First-principles data

| Compound | Space group | Case | Theory | Mean density of states in a window of roughly ±0.4 eV centred on E$_{F}$ [states/eV per atom] |
|---|---|---|---|---|
| tetragonal Mo$_{5}$Pt$_{4}$ | I4/mmm, tetragonal | - | SG4 | 0.829 |
| Fr2ZnF5 | P4/mmm | neutral F vacancy (5-fold site), 32-atom cell | SCAN+rVV10 | 0.551 |